First-principles data

* Si(001) surface with a 2×1 surface unit cell and H termination, reaction SiH3(g) + H* → SiH4(g) (abstraction by a radical) at a surface Ge atom next to Ge, A = 2.36 nm² per surface cell: transition-state theory on HSE06-D3(BJ)//r2SCAN+rVV10 with a CCSD(T) cluster correction (remark: r2SCAN+rVV10 missed its lab check on barriers) log10 of the gas-surface reaction rate in s⁻¹ per free site at a reactant gas pressure of 1 Torr and 400 °C 2.6, log10 of the gas-surface reaction rate in s⁻¹ per free site at a reactant gas pressure of 1 Torr and 600 °C 2.9, log10 of the gas-surface reaction rate in s⁻¹ per free site at a reactant gas pressure of 1 Torr and 800 °C 3.2, log10 of the gas-surface reaction rate in s⁻¹ per free site at a reactant gas pressure of 1 Torr and 1000 °C 3.4, log10[k(400 °C)/s⁻¹], starting from the adsorbed state 10.1, log10[k(600 °C)/s⁻¹], starting from the adsorbed state 10.7
* Si(100)-(2×1), with one F on each dimer atom, etch step F2(g) → F (on a further Si and a further Si) + F (on a further Si), with the surface's Si-Si parted (the first reaction of F2 near the Ge-Si back bond of (*Si)GeF3; once the site has reacted with 2 F2; Ge in place of the reacting Si atom), 1.18 nm² cell: transition-state theory on RPBE//r2SCAN+rVV10 (remark: r2SCAN+rVV10 missed its lab check on barriers; another bond may react more easily; the saddle may be that of another motion) log10 of the rate of passing over the activation barrier in s⁻¹ per available site, gas reactant at 1 Torr, 25 °C -3.0, log10 of the rate of passing over the activation barrier in s⁻¹ per available site, gas reactant at 1 Torr, 250 °C -0.3, log10 of the rate of passing over the activation barrier in s⁻¹ per available site, gas reactant at 1 Torr, 600 °C 1.3
* α-cristobalite SiO2(101) with 4.9 single silanols per nm², reaction O-SiHCl2* + H → O-SiCl2* + H2 (hydrogen abstraction by a radical; following O-H* + SiHCl3 → O-SiHCl2* + HCl; the grafted Si is bonded to one O of the surface), 1.63 nm² cell: transition-state theory on HSE06-D3(BJ)//r2SCAN+rVV10 (remark: not checked against measurements) log10 of the pseudo-first-order rate constant (s⁻¹) for reaction of a free site with the gas at 1 Torr and 100 °C 5.2, log10 of the pseudo-first-order rate constant (s⁻¹) for reaction of a free site with the gas at 1 Torr and 200 °C 5.4, log10 of the pseudo-first-order rate constant (s⁻¹) for reaction of a free site with the gas at 1 Torr and 300 °C 5.6